Simulation summary

With DFT (r2SCAN), we obtain for Re5Co2 (space group R-3m) a net moment of 0.64 μB per atom. Calculations on In1 Li1 O4 Pb1 (space group P4₃22, no. 95) with r2SCAN+rVV10 yield a net moment of 0.00 μB per atom. With DFT (r2SCAN), we obtain for GaZr4N3 (space group P63/mmc) a net moment of 0.00 μB per atom. With DFT (r2SCAN), we obtain for Be1 Cu2 Se4 Si1 (space group I4̄2m, no. 121) a net moment of 0.00 μB per atom. Calculations on N1 Os2 Zr4 (space group Fd3̄m, no. 227) with DFT (r2SCAN) yield a net moment of 0.00 μB per atom. Calculations on Au4 Si4 Th3 (space group Immm, no. 71) with DFT (r2SCAN) yield a net moment of 0.00 μB per atom. Calculations on O7 Sc2 Ti2 (space group C2/m, no. 12) with hybrid DFT (HSE06) yield a net moment of 0.00 μB per atom. With DFT (r2SCAN), we obtain for Cd1 Li2 O4 Ti1 (space group I4̄2m, no. 121) a net moment of 0.00 μB per atom. Calculations on BaMg2(PO4)2 (space group I41/acd) with r2SCAN+U yield a net moment of 0.00 μB per atom. Calculations on Mg1 O3 Sn1 (space group R32, no. 155) with DFT (r2SCAN) yield a net moment of 0.00 μB per atom. Calculations on In1 O3 Rh1 (space group P2₁/c, no. 14) with DFT (r2SCAN) yield a net moment of 0.00 μB per atom. With DFT (r2SCAN), we obtain for Cu1 Ga1 Hf1 (space group P6₃/mmc, no. 194) a net moment of 0.00 μB per atom. With r2SCAN+U, we obtain for Y7GaCr8Te8O48 (space group P-1) a net moment of 0.00 μB per atom. Calculations on Pd8Ga2Te (space group P4/mmm) with DFT (r2SCAN) yield a net moment of 0.00 μB per atom. Calculations on Nb15IrC8 (space group Cm) with DFT (r2SCAN) yield a net moment of 0.00 μB per atom. Calculations on Dy5Si2BO13 (space group P21/m) with DFT (r2SCAN) (remark: 4f moments left out) yield a net moment of 0.00 μB per atom. With HSEsol, we obtain for Ca2 O3 Zn1 (space group C2/c, no. 15) a net moment of 0.00 μB per atom. Calculations on Rh5 Ti3 (space group Pbam, no. 55) with DFT (r2SCAN) yield a net moment of 0.00 μB per atom. Calculations on K2 Te3 (space group Cmc2₁, no. 36) with r2SCAN+rVV10 yield a net moment of 0.00 μB per atom. Calculations on Ag1 F6 Li1 Ti1 (space group P321, no. 150) with DFT (r2SCAN) yield a net moment of 0.00 μB per atom. Calculations on N1 O1 Zr6 (space group R3̄, no. 148) with DFT (r2SCAN) yield a net moment of 0.00 μB per atom. Calculations on Mg8Cd15SiS24 (space group P1) with r2SCANh yield a net moment of 0.00 μB per atom. Calculations on Au3 Sr2 Zn5 (space group Ibam, no. 72) with DFT (r2SCAN) yield a net moment of 0.00 μB per atom. With hybrid DFT (HSE06), we obtain for Cu2 S3 Se1 Si1 Zn1 (space group Cm, no. 8) a net moment of 0.00 μB per atom. Calculations on Cu2ZrIn (space group Fm-3m) with DFT (r2SCAN) yield a net moment of 0.00 μB per atom. Calculations on C3 Hg1 K1 N3 O3 (space group P2₁/c, no. 14) with r2SCAN+rVV10 yield a net moment of 0.00 μB per atom. With DFT (r2SCAN), we obtain for antiperovskite Mn3RhN (space group Pm-3m) a net moment of 0.00 μB per atom. With r2SCAN+D4, we obtain for As1 B15 Se16 (space group Cm, no. 8) a net moment of 0.00 μB per atom. Calculations on Ba2AgCd (space group Amm2) with DFT (r2SCAN) yield a net moment of 0.00 μB per atom. Calculations on Ag7 Br48 Cs16 Nd8 V1 (space group I4/mmm, no. 139) with HSEsol (remark: 4f moments left out; the magnetic order is undecided) yield a net moment of 0.05 μB per atom. With DFT (r2SCAN), we obtain for N5 Sc4 Ta1 (space group P6₃/mmc, no. 194) a net moment of 0.00 μB per atom. Calculations on Ba1 Ca1 F7 Ga1 (space group P2/c, no. 13) with DFT (r2SCAN) yield a net moment of 0.00 μB per atom.